{"formula": "rhombohedral Mg₂ZnWO₆", "sg": "R3", "case": "Au_Mg defect (site 2 of 2), 1 of 8 replaced", "xc": "DFT (LDA)", "net spin moment of the cell [μB]": 1, "largest spin moment on one atom [μB]": 0.450}
{"formula": "hexagonal SnGe₅", "sg": "P6₃mc", "case": "As_Ge defect (site 4 of 5), 1 of 40 replaced", "xc": "DFT-PBEsol", "remark": "doubtful: the moment doesn't fit the electron count, so bands are partly filled on this k-mesh", "net spin moment of the cell [μB]": 0.526, "largest spin moment on one atom [μB]": 0.028}
{"formula": "tetragonal Sr₄Zn", "sg": "I4/mmm", "xc": "SG4", "density of states within about 0.4 eV of the Fermi level [states/eV per atom]": 1.107}
{"formula": "tetragonal Ta₃Mn (110)", "sg": "P4/mmm", "case": "4.4 Å slab", "xc": "DFT-PBEsol", "surface energy [J/m²]": 2.80}